Computed values

PBEsol run on Zr2N (P-3m1), neutral H interstitial, 27-atom cell finished: electronic DOS in a window of about ±0.4 eV centered on the Fermi energy = 0.730 states/eV per atom
PBEsol run on Ta2NbV2N5 (P3m1, No. 156), substitutional W impurity at the vanadium site (W_{V}) (site 1 of 2), substituted fraction x = 1/8 finished: electronic DOS in a window of about ±0.4 eV centered on the Fermi energy = 0.120 states/eV per atom
HSE06 run on FeB (100) (Cmcm, No. 63), 8.5 Å thick layer (remark: doubtful) finished: E_vac − EF = 4.36 eV [experimental value: FeB (Pnma): work function = 3.6 eV]
r²SCAN+D3(BJ) run on ordered InTe0.375Se0.5S0.125 (Pm, No. 6) finished: lattice parameter a = 7.107 Å, lattice parameter b = 4.122 Å, lattice constant c = 17.33 Å
PBEsol run on GdGa3O6 (C2/m) (remark: doubtful: the cell and its end members may not have kept one structure) finished: enthalpy of mixing ΔH_mix from the C2/m end members Ga2O3 and Gd2O3 = 74.31 meV atom⁻¹
r2SCAN run on Ag6SnSb (P4/mmm, No. 123), neutral Sb vacancy defect (Vac_{Sb}), 32-site supercell finished: average outward movement of the atoms coordinating the defect site = -0.068 Å, largest displacement of a host atom = 0.099 Å
PBEsol+D3 run on MgCd2Cl6, 2D sheet finished: ionisation energy = 8.04 eV
r²SCAN+D3(BJ) run on Y3CuO6 (P-1), (110) surface, 8.6 Å film finished: theoretical lowest direct bandgap = 1.107 eV
PET-OMAD-S (machine-learned potential) run on CaPdRuGe2 (I-4m2, No. 119), substitutional Pt impurity at the Pd site (Pt_{Pd}), substituted fraction x = 1/5 finished: substitutional energy = -0.20 eV
optB88-vdW run on Ti2Pt2SSe7 (P3m1), neutral S-on-Se antisite (site 4 of 7), 36-atom cell finished: electronic DOS in a window of about ±0.4 eV centered on the Fermi energy = 0.344 states/eV per atom
r²SCAN+SOC run on Ti4IrRh (P4/mmm) finished: electronic DOS in a window of about ±0.2 eV centered on the Fermi energy = 0.391 states/eV per atom
r²SCAN+SOC run on In3Ga2Sn2 (100) (C2/m, No. 12), 15.3 Å thick layer (remark: doubtful) finished: electronic DOS in a window of about ±0.2 eV centered on the Fermi energy = 0.372 states/eV per atom
HSEsol run on Nb4InC2P (P-6m2, No. 187) finished: electronic DOS in a window of about ±0.2 eV centered on the Fermi energy = 0.369 states/eV per atom
PBEsol run on RuCoNi (100) (I4mm, No. 107), 10.2 Å thick layer finished: surface energy = 2.93 J/m^2
r2SCAN run on Zn2Cd2S3Se (Pmm2) finished: volume per atom = 23.0 Å3/atom
r²SCAN+SOC run on K4CdBi2 (R-3m) (remark: doubtful: it includes the strain energy of another functional's geometry) finished: formation enthalpy = -0.48 eV atom⁻¹
HSEsol run on Y3Cu4Zn2 (C2/m) finished: theoretical bandgap energy = 0.00 eV
PET-MAD-S 1.6 (machine-learned potential) run on ZrTi2Ir2RhIn3 (Amm2) finished: vt (polycrystal) = 2.204 km/s, Debye temperature from elastic constants = 283.4 K
PBEsol run on Li3Ag8 (C2/m) finished: electronic DOS in a window of about ±0.4 eV centered on the Fermi energy = 0.273 states/eV per atom
HISS run on TaMo (100) (C2/m, No. 12), 4.0 Å thick layer (remark: doubtful: it includes the strain energy of another functional's geometry) finished: surface energy = 3.37 J/m^2
HSEsol run on Ba2CaRuFe2O9 (P-3m1) finished: electronic DOS in a window of about ±0.4 eV centered on the Fermi energy = 0.077 states/eV per atom, spin polarization near the Fermi level = 97.28 %, maximum local spin moment = 3.886 μ_B
HSE06 run on ZrP (R3m, No. 160), substitutional Sb impurity at the P site (Sb_{P}) (site 2 of 2), substituted fraction x = 1/14 finished: substitutional energy = 2.83 eV
HSE06 run on Nb2Cu (001) (P4/nmm, No. 129), 9.0 Å thick layer finished: theoretical bandgap energy = 0.00 eV
rVV10 run on ordered WSe0.5Te1.5 (Pmc21, No. 26), 2D sheet, 2-layer-thick film (remark: doubtful) finished: ionisation energy = 4.54 eV